DFT results

Task: estimate the DFT-LDA result for substitutional indium on the tin site (In_{Sn}) in SnHgAs2 in I-42d, No. 122 (1 in 8) (remark: doubtful: it includes the strain energy of another functional's geometry).
Answer: substitution energy 0.05 eV

Task: estimate the r2SCAN meta-GGA result for Cu substituting for Co in SrVCoP2 in I-4m2 (1 in 5).
Answer: substitution energy 0.16 eV

Q: What does HSE06 hybrid DFT give for substitutional tungsten on the silicon site (W_{Si}) in Hf5Si3 in P63/mcm, No. 193 (1 in 12)?
A: The substitution energy is 3.48 eV.

Q: What does HSE06 hybrid DFT give for substitutional platinum on the palladium site (Pt_{Pd}) (13-fold site) in Pd4Rh2La2B in P4/mmm, No. 123 (1 in 16)?
A: The substitution energy is -0.13 eV.

Q: What does MS2 give for substitutional lead on the tin site (Pb_{Sn}) in SnCu4Ag in F-43m, No. 216 (1 in 4) (remark: doubtful: it includes the strain energy of another functional's geometry)?
A: The substitution energy is 0.77 eV.

Task: estimate the r2SCAN+rVV10 result for substitutional boron on the platinum site (B_{Pt}) (site 1 of 3) in platinous sulfide (PtS) in P42/m, No. 84 (1 in 16).
Answer: substitution energy 2.93 eV

Q: What does OFR2 give for P substituting for N (site 1 of 6) in Sc4InAlN6 in P3m1 (1 in 24) (remark: doubtful: it includes the strain energy of another functional's geometry)?
A: The substitution energy is 3.89 eV.

Q: What does r2SCAN+D3(BJ) give for substitutional indium on the hafnium site (In_{Hf}) in HfY2O5 in C2/c, No. 15 (1 in 4)?
A: The substitution energy is 8.30 eV.